DFT results

We ran DFT-r2SCAN on Y2C3N6 (C2/m) (+2.4% biaxial strain in the (001) plane) and found that its energy relative to the unstrained cell is 7.540 meV/atom and its mean in-plane stress, positive in tension is 3.787 GPa.

When orthorhombic nickel monosilicide (Pnma, no. 62) (+2% [100] uniaxial strain) is calculated with SevenNet-l3i5 (machine-learned potential), the energy relative to the unstrained cell is 1.202 meV/atom and the uniaxial stress, positive in tension is 1.525 GPa.

We ran DFT-PBEsol on CsBrF2 (Pnnm, no. 58) (under biaxial strain of +1.5% in the (010) plane, other dimensions fixed) and found that its energy relative to the unstrained cell is 0.910 meV/atom and its mean in-plane stress, positive in tension is 0.343 GPa.

We ran PET-OMAD-S (machine-learned potential) on GaAl2NP2 (P3m1, no. 156) ((0001)-plane biaxial strain: +1%) and found that its energy relative to the unstrained cell is 2.006 meV/atom and its mean in-plane stress, positive in tension is 1.880 GPa.